Calculated properties

Task: estimate the r²SCAN result for an O atom (bonded to 1 In, 1 Ga and 2 Zn; 3.91 Å from the defect) at an O vacancy (charge +2; the missing O was bonded to 1 In, 1 Ga and 1 Zn; nearest metals Ga at 2.1 Å, In at 2.5 Å, Zn at 2.5 Å, In at 3.3 Å and Ga at 3.4 Å) in amorphous InGaZnO4 of low density (4.75 g/cm³) (remark: not checked against measurements; a learned potential made the glass; without the cell's charged background, about 0.2 eV higher per unit of positive charge; with the core hole its sign may differ).
Answer: initial-state O 1s binding-energy shift (relative to its element's mean in the defect-free film) 0.30 eV and initial-state O 1s binding-energy shift (relative to the same atom without the defect) 0.27 eV